Simulation summary

Compound & Space group & Theory & Result \\
\hline
rhombohedral In₄Al₂P₃Sb₂As & R3 & DFT-r2SCAN & energy of mixing from In4Al2P3As3 and In4Al2P3Sb3 in the R3 structure 7.972 meV/atom \\
hexagonal Ti₂RhPtGa₂ & P6̄m2 & N12 & density of states within about 0.4 eV of the Fermi level 0.611 states/eV per atom \\